Computed values

Task: estimate the r²SCAN+rVV10, averaged at 300 K result for CuZnSn3P5 (space group P1).
Answer: average effective mass of holes 0.33 m_0

Task: estimate the r²SCAN+rVV10, averaged at 300 K result for LaInI$_{4}$ (space group #38).
Answer: average effective mass of holes 0.55 m_0

Task: estimate the r²SCAN, averaged at 300 K result for Pb$_{2}$GaNbO$_{6}$ (space group #146).
Answer: average effective mass of holes 0.66 m_0

Task: estimate the r²SCAN+rVV10, averaged at 300 K result for LiCd$_{2}$InTe$_{4}$ (space group #121).
Answer: average effective mass of holes 0.66 m_0

Task: estimate the r²SCAN+rVV10, averaged at 300 K result for BaSrPb (space group #62).
Answer: average effective mass of holes 0.26 m_0

Q: What does r²SCAN, averaged at 300 K give for Mn2SeS (space group P4/nmm)?
A: The average effective mass of holes is 0.37 m_0.

Q: What does r²SCAN, averaged at 300 K give for SrCaGaSbO$_{6}$ (space group #146)?
A: The average effective mass of holes is 1.85 m_0.

Q: What does a calculation of effective masses (r²SCAN on HSE06's structure, without spin-orbit coupling) give for Li$_{2}$CaTa$_{2}$O$_{7}$ (space group #139)?
A: The average effective mass of holes is 3.04 m_0, the electron DOS mass is 1.20 m_0, the minimum directional electron effective mass is 0.31 m_0, the energy of the next band above the CBM at the same k-point, relative to the CBM is 0.14 eV, the hole DOS mass is 4.55 m_0 and the m$_{h}$* along the lightest direction is 2.42 m_0.

Q: What does r²SCAN, averaged at 300 K give for Mn2ZnAs2 (space group Cm)?
A: The average effective mass of holes is 0.44 m_0.

Task: estimate the r²SCAN, averaged at 300 K result for Cd$_{4}$AsSe$_{2}$Cl (space group #31).
Answer: average effective mass of holes 1.52 m_0

Q: What does a calculation of effective masses (r²SCAN on HSE06's structure, without spin-orbit coupling) give for Cs$_{2}$SbCl$_{6}$ (space group #141)?
A: The average effective mass of holes is 3.06 m_0, the electron DOS mass is 9.59 m_0, the minimum directional electron effective mass is 8.64 m_0, the electron effective mass in the heaviest direction is 37.28 m_0, the energy of the next band above the CBM at the same k-point, relative to the CBM is 0.12 eV and the hole DOS mass is 2.94 m_0.

Q: What does r²SCAN+rVV10, averaged at 300 K give for HP3-SiS$_{2}$?
A: The average effective mass of holes is 1.29 m_0.

Q: What does r²SCAN+U, averaged at 300 K give for Sr$_{2}$NiIrO$_{6}$ (space group #12)?
A: The average effective mass of holes is 3.87 m_0.

Task: estimate the r²SCAN+D4, averaged at 300 K result for Bi$_{4}$SI$_{2}$ (space group #12).
Answer: average effective mass of holes 0.20 m_0

Q: What does r²SCAN, averaged at 300 K give for K$_{2}$ZrTeO$_{6}$ (space group #225)?
A: The average effective mass of holes is 2.00 m_0.

Task: estimate the r²SCAN+rVV10, averaged at 300 K result for MgAl$_{2}$S$_{4}$ (space group #166).
Answer: average effective mass of holes 2.35 m_0

Task: estimate the r²SCAN+rVV10, averaged at 300 K result for Zn$_{2}$P$_{2}$Se$_{6}$ (space group #163).
Answer: average effective mass of holes 0.70 m_0

Task: estimate the r²SCAN, averaged at 300 K result for AgGaO$_{2}$ (space group #33).
Answer: average effective mass of holes 6.35 m_0

Q: What does r²SCAN, averaged at 300 K give for GeMoO$_{4}$ (space group #88)?
A: The average effective mass of holes is 1.20 m_0.

Task: estimate the r²SCAN, averaged at 300 K result for delafossite AgAlO$_{2}$ (space group #166).
Answer: average effective mass of holes 1.37 m_0

Task: estimate the r²SCAN, averaged at 300 K result for Sr$_{2}$MgTeO$_{6}$ (space group #87).
Answer: average effective mass of holes 1.90 m_0

Task: estimate the a calculation of effective masses (r²SCAN on HSE06's structure, without spin-orbit coupling) result for SrSnO$_{3}$ (space group #74).
Answer: average effective mass of holes 1.81 m_0, electron DOS mass 0.34 m_0, minimum directional electron effective mass 0.31 m_0, electron effective mass in the heaviest direction 0.37 m_0, energy of the next band above the CBM at the same k-point, relative to the CBM 3.80 eV and hole DOS mass 4.37 m_0

Q: What does r²SCAN, averaged at 300 K give for Li$_{8}$ZrO$_{6}$ (space group #148)?
A: The average effective mass of holes is 3.04 m_0.

Q: What does r²SCAN, averaged at 300 K give for ordered Ba$_{2}$Hg$_{0.5}$Cd$_{0.5}$As$_{2}$ (space group #8)?
A: The average effective mass of holes is 0.45 m_0.

Task: estimate the r²SCAN, averaged at 300 K result for perovskite LaWN$_{3}$.
Answer: average effective mass of holes 1.42 m_0

Q: What does r²SCAN, averaged at 300 K give for BaCu2S2 (space group I4/mmm)?
A: The average effective mass of holes is 1.54 m_0.

Task: estimate the r²SCAN+rVV10, averaged at 300 K result for BaIn$_{2}$Se$_{4}$ (space group #62).
Answer: average effective mass of holes 1.83 m_0

Q: What does r²SCAN, averaged at 300 K give for PbGaO(BO$_{3}$) (space group #62)?
A: The average effective mass of holes is 2.14 m_0.

Task: estimate the r²SCAN, averaged at 300 K result for AgHg$_{2}$AsCl$_{2}$ (space group #122).
Answer: average effective mass of holes 1.58 m_0

Q: What does r²SCAN+rVV10, averaged at 300 K give for HfSnS$_{3}$ (space group #36)?
A: The average effective mass of holes is 0.83 m_0.

Task: estimate the a calculation of effective masses (r²SCAN on HSE06's structure, without spin-orbit coupling) result for LiZn$_{2}$GaO$_{4}$ (space group #121).
Answer: average effective mass of holes 1.82 m_0, electron DOS mass 0.30 m_0, minimum directional electron effective mass 0.30 m_0, electron effective mass in the heaviest direction 0.31 m_0, energy of the next band above the CBM at the same k-point, relative to the CBM 3.97 eV and hole DOS mass 3.30 m_0

Q: What does r²SCAN, averaged at 300 K give for AgBiTe2 (space group R-3m)?
A: The average effective mass of holes is 0.218 m_0.